Simulation summary

[HSE06 on r2SCAN geometries] amorphous InGaZnO4 (cooled at 270 K/ps), Zn atom (bonded to 4 O at 1.93 to 2.06 Å), defect-free, quenched sample 6 (remark: such values missed their lab check; a learned potential made the glass): ⁶⁷Zn quadrupolar coupling constant C_Q = 39.6 MHz